{"compound": "gaseous TeI4", "system": "name: tellurium tetraiodide", "method": "binary-encounter-Bethe (BEB) theory on G0W0 levels//ωB97X-D3(BJ)", "remark": "not checked against measurements", "total EI cross section (10 eV) [Å²]": 1.15, "total EI cross section (12 eV) [Å²]": 4.56, "total EI cross section (15 eV) [Å²]": 10.2, "total EI cross section (20 eV) [Å²]": 17.2, "total EI cross section (30 eV) [Å²]": 24.9, "total EI cross section (50 eV) [Å²]": 28.5}
{"compound": "gaseous WF3", "system": "name: tungsten trifluoride", "method": "binary-encounter-Bethe (BEB) theory on G0W0 levels//ωB97X-D3(BJ)", "remark": "not checked against measurements; a ground state's spin is unsure", "total EI cross section (10 eV) [Å²]": 0.105, "total EI cross section (12 eV) [Å²]": 0.456, "total EI cross section (15 eV) [Å²]": 0.933, "total EI cross section (20 eV) [Å²]": 2.43, "total EI cross section (30 eV) [Å²]": 4.92, "total EI cross section (50 eV) [Å²]": 7.28}
{"compound": "gaseous NbBr3", "system": "name: niobium tribromide", "method": "binary-encounter-Bethe (BEB) theory on G0W0 levels//ωB97X-D3(BJ)", "remark": "not checked against measurements", "total EI cross section (10 eV) [Å²]": 0.267, "total EI cross section (12 eV) [Å²]": 1.07, "total EI cross section (15 eV) [Å²]": 4.41, "total EI cross section (20 eV) [Å²]": 9.05, "total EI cross section (30 eV) [Å²]": 14.3, "total EI cross section (50 eV) [Å²]": 17.6}
{"compound": "gaseous Se(OH)(OEt)", "system": "name: ethoxo(hydroxo)selenium", "method": "binary-encounter-Bethe (BEB) theory on G0W0 levels//ωB97X-D3(BJ)", "remark": "not checked against measurements", "total EI cross section (10 eV) [Å²]": 0.226, "total EI cross section (12 eV) [Å²]": 0.726, "total EI cross section (15 eV) [Å²]": 2.00, "total EI cross section (20 eV) [Å²]": 4.85, "total EI cross section (30 eV) [Å²]": 9.10, "total EI cross section (50 eV) [Å²]": 12.7}
{"compound": "gaseous Os(OH)4", "system": "name: tetrahydroxoosmium", "method": "binary-encounter-Bethe (BEB) theory on G0W0 levels//ωB97X-D3(BJ)", "remark": "not checked against measurements; a ground state's spin is unsure", "total EI cross section (10 eV) [Å²]": 0.110, "total EI cross section (12 eV) [Å²]": 0.577, "total EI cross section (15 eV) [Å²]": 1.97, "total EI cross section (20 eV) [Å²]": 4.81, "total EI cross section (30 eV) [Å²]": 8.98, "total EI cross section (50 eV) [Å²]": 12.8}
{"compound": "gaseous W(O)Me2", "system": "name: dimethyloxotungsten", "method": "binary-encounter-Bethe (BEB) theory on Hartree-Fock orbitals with an ωB97M-V threshold", "remark": "not checked against measurements; a ground state's spin is unsure", "total EI cross section (10 eV) [Å²]": 0.128, "total EI cross section (12 eV) [Å²]": 0.484, "total EI cross section (15 eV) [Å²]": 1.49}
{"compound": "gaseous SiCl(NMe2)3", "system": "name: chlorotris(dimethylamino)silane", "method": "binary-encounter-Bethe (BEB) theory on G0W0 levels//ωB97X-D3(BJ)", "remark": "not checked against measurements", "total EI cross section (10 eV) [Å²]": 0.580, "total EI cross section (12 eV) [Å²]": 1.66, "total EI cross section (15 eV) [Å²]": 4.67, "total EI cross section (20 eV) [Å²]": 11.8, "total EI cross section (30 eV) [Å²]": 22.2, "total EI cross section (50 eV) [Å²]": 30.6}
{"compound": "gaseous Au(OH)", "system": "name: hydroxogold", "method": "binary-encounter-Bethe (BEB) theory on G0W0 levels//ωB97X-D3(BJ)", "remark": "not checked against measurements", "total EI cross section (10 eV) [Å²]": 0.0119, "total EI cross section (12 eV) [Å²]": 0.453, "total EI cross section (15 eV) [Å²]": 1.72, "total EI cross section (20 eV) [Å²]": 3.76, "total EI cross section (30 eV) [Å²]": 6.37, "total EI cross section (50 eV) [Å²]": 8.52}
{"compound": "gaseous SiF(OMe)2", "system": "name: fluorodimethoxosilicon", "method": "binary-encounter-Bethe (BEB) theory on G0W0 levels//ωB97X-D3(BJ)", "remark": "not checked against measurements", "total EI cross section (10 eV) [Å²]": 0.106, "total EI cross section (12 eV) [Å²]": 0.313, "total EI cross section (15 eV) [Å²]": 1.22, "total EI cross section (20 eV) [Å²]": 3.64, "total EI cross section (30 eV) [Å²]": 7.79, "total EI cross section (50 eV) [Å²]": 11.7}
{"compound": "gaseous GeMeI", "system": "name: iodo(methyl)germanium", "method": "binary-encounter-Bethe (BEB) theory on G0W0 levels//ωB97X-D3(BJ)", "remark": "not checked against measurements", "total EI cross section (10 eV) [Å²]": 0.369, "total EI cross section (12 eV) [Å²]": 1.85, "total EI cross section (15 eV) [Å²]": 4.05, "total EI cross section (20 eV) [Å²]": 7.31, "total EI cross section (30 eV) [Å²]": 11.1, "total EI cross section (50 eV) [Å²]": 13.1}
{"compound": "gaseous SiClI2", "system": "name: chlorodiiodosilyl radical", "method": "binary-encounter-Bethe (BEB) theory on G0W0 levels//ωB97X-D3(BJ)", "remark": "not checked against measurements", "total EI cross section (10 eV) [Å²]": 0.201, "total EI cross section (12 eV) [Å²]": 1.67, "total EI cross section (15 eV) [Å²]": 4.83, "total EI cross section (20 eV) [Å²]": 9.38, "total EI cross section (30 eV) [Å²]": 14.6, "total EI cross section (50 eV) [Å²]": 17.6}
{"compound": "gaseous CuCp(OH)", "system": "name: (cyclopentadienyl)(hydroxo)copper", "method": "binary-encounter-Bethe (BEB) theory on G0W0 levels//ωB97X-D3(BJ)", "remark": "not checked against measurements", "total EI cross section (10 eV) [Å²]": 0.273, "total EI cross section (12 eV) [Å²]": 0.938, "total EI cross section (15 eV) [Å²]": 2.41, "total EI cross section (20 eV) [Å²]": 5.48, "total EI cross section (30 eV) [Å²]": 10.3, "total EI cross section (50 eV) [Å²]": 14.9}